Calculations on Cu₂Tl₃Te₆ (space group #139) with r2SCAN+rVV10 yield a cell volume per atom of 30.2 Å^3/atom.

Calculations on GaAgCs₂F₆ (space group #166) with DFT-HSE06 yield a calculated energy band gap of 4.96 eV.

Calculations on Zn₂Ta (space group #227) (element: Zn) with PBEsol, harmonic yield a lowest Γ-point optical phonon frequency (PBEsol, negative if imaginary) of 100 cm⁻¹, a highest Γ-point phonon frequency without LO-TO splitting (PBEsol) of 342 cm⁻¹, a PBEsol frequency of the softest cell-doubling mode (negative values denote imaginary modes) of 98 cm⁻¹, a PBEsol frequency of the most unstable phonon mode (negative, or 0 if no mode is unstable) of 0 cm⁻¹, a maximum phonon frequency (PBEsol) of 342 cm⁻¹ and a mean vibrational frequency calculated with the PBEsol functional of 164 cm⁻¹.

With r2SCAN+rVV10, we obtain for In₂MgS₄ (space group #164) an average electron effective mass of 0.21 mₑ.

Calculations on Cu₄NaP₂ (space group #136) with DFT-r2SCAN yield a shear modulus of 52 GPa and a Young's modulus (Y) of 134 GPa.

Calculations on CaHfB₂O₆ (space group #148) with DFT-r2SCAN (remark: without LO-TO splitting) yield a highest-frequency Γ mode without LO–TO splitting of 1248 cm⁻¹.

With DFT-HSE06, we obtain for tetragonal BaO₂ (space group #139) a calculated minimum direct band gap of 3.72 eV, a D_calc of 5.66 g/cm^3 and a signed distance to the hull of all other phases (positive above) of -205 meV per atom. Experiment gives it a density of 5.43 g/cm³ (tetragonal).

Calculations on IrLi₂ (space group #191) with DFT-r2SCAN yield a magnetic moment per atom of 0.00 Bohr magnetons per atom.

With DFT-r2SCAN, we obtain for Bi2Ga4O9 (space group Pbam) a D_calc of 7.11 g/cm^3 and a cohesive energy (E_coh) of 4.57 eV per atom.

With DFT-r2SCAN, we obtain for AuBa₂ (space group #62) a cell volume per atom of 40.0 Å^3/atom.

Calculations on OsPdAs₂Se₂ (space group #4) with r2SCAN+rVV10 yield a formation enthalpy of -0.38 eV per atom.

With r2SCAN+rVV10, we obtain for InSn2Br5 (space group I4/mcm) an average electron effective mass of 0.46 mₑ.

Calculations on Sr2Pb2Ti3O10 (space group Imm2) with rev-vdW-DF2 yield a formation enthalpy of -2.83 eV per atom.

Calculations on SbPSe₃ (space group #160) with r2SCAN+rVV10 with independent particles and HSE06's gap, where absorption reaches 1 per μm (remark: by direct transitions alone, 0.05 eV above the indirect gap) yield a photon energy at which the absorption coefficient reaches 1 μm⁻¹ of 0.76 eV.

Calculations on BiSbTeS₂ (space group #160) with r2SCAN+rVV10 (remark: without LO-TO splitting) yield a highest-frequency Γ mode without LO–TO splitting of 249 cm⁻¹.

With DFT-r2SCAN, we obtain for Zn₂SmGe₂ (space group #139) a D_calc of 7.47 g/cm^3, a signed distance to the hull of all other phases (positive above) of 71 meV per atom and a density of states at the Fermi level of 0.35 per eV per atom.

With DFT-HSE06, we obtain for Zn8Ti3SnO16 (space group Pm) a calculated energy band gap of 3.44 eV.

With isotropic Eliashberg theory in PBEsol, we obtain for hexagonal Laves phase Ir₃Mg₂Si a Tc (isotropic Migdal–Eliashberg) of 8.7 K.

Calculations on CdGeSb₂Br₄ (space group #156) with HSE06+D3 yield a calculated energy band gap of 0.98 eV.

Calculations on AuNiSr₄ (space group #14) with DFT-r2SCAN yield a minimum plasma frequency over polarization directions of 1.96 eV, a solar absorptance αs (flat surface) of 39 %, a plasmonic figure of merit −ε′/ε″ at 633 nm of 0.70, a reflectivity at 633 nm of 59 %, a luminous transmittance in daylight (10 nm film) of 49 % and a 633 nm reflectivity contrast between light polarizations of 8 points.

Calculations on BiLaLiSb (space group #129) with DFT-r2SCAN yield an electrical resistivity of a square nanowire 8 nm wide at 300 K (r2SCAN) of 70.1 μΩ cm.

Calculations on Sr2ZnP2 (space group Ibam) with DFT-r2SCAN yield a magnetic moment per atom of 0.00 Bohr magnetons per atom.

With BEEF-vdW against the same structure, we obtain for PdH (space group Fm-3m) (compare: structure) an energy above the lower-energy structure in the trial report (BEEF-vdW) of 40 meV per atom.

Calculations on Li7Si2 (space group R-3m) with DFT-PBEsol yield a D_calc of 1.38 g/cm^3 and a density of states at the Fermi level of 0.21 per eV per atom. In experiments on Li7Si2 (Pbam), the density is 1.292 g/cm³.

With DFT-PBEsol, we obtain for Cu₂SrSi₂ (space group #139) (compare: mixture) a PBEsol band gap of 0.00 eV.

With DFT-r2SCAN, we obtain for Mg6Ni16P7 (space group Fm-3m) a formation enthalpy of -0.53 eV per atom.

With r2SCAN+rVV10, we obtain for CdNaPO₄ (space group #62) (remark: without LO-TO splitting) a highest-frequency Γ mode without LO–TO splitting of 1114 cm⁻¹.

With DFT-r2SCAN, we obtain for ZrRb₄Te₃Se (space group #62) a magnetic moment per atom of 0.00 Bohr magnetons per atom.

Calculations on TaZr₂YO₈ (space group #121) with DFT-r2SCAN yield a calculated energy band gap of 4.70 eV.

With DFT-PBEsol, we obtain for PdAsS (space group #31) a logarithmically averaged phonon energy ħω_log of 18.8 meV, a London magnetic penetration depth of the defect-free crystal of 58 nm, a superconducting coherence length in the clean limit of 228 nm, a superconducting gap variation over the Fermi surface of 40 % and a λep⟨(ħω)²⟩ of 306 meV².

Calculations on TiTcRuSb (space group F-43m) with r2SCAN+rVV10 yield a formation enthalpy of 0.03 eV per atom.

With r2SCAN+rVV10, we obtain for HfCs₂O₃ (space group #63) a formation enthalpy of -2.76 eV per atom.